Simulation summary

| crystal | case | functional | remark | zinc-67 quadrupolar coupling C_Q [MHz] |
|---|---|---|---|---|
| a-InGaZnO4 at a low density of 5.24 g/cm³ | Zn atom (bonded to 4 O at 1.90 to 2.23 Å), defect-free, melt-quenched sample 4 | r2SCAN with semicore states | such values missed their lab check; a learned potential made the glass | 36.5 |